| Compound | Case | Theory | Remark | ⁶⁷Zn quadrupolar coupling constant C_Q [MHz] |
|---|---|---|---|---|
| amorphous In-Ga-Zn-O (In:Ga:Zn = 3:1:2) | Zn atom (bonded to 5 O; to 4 O without the defect; 3.55 Å from the defect) at interstitial H (charge -1; as H on metal; nearest metals Ga at 1.6 Å, Zn at 2.1 Å, In at 3.1 Å, Zn at 3.2 Å and In at 3.3 Å) | LAK on r2SCAN geometries | such values missed their lab check; a learned potential made the glass; usually not the lowest form at this charge; includes a lasting rearrangement of the glass; the sign means little, as η is near 1 | 18.7 |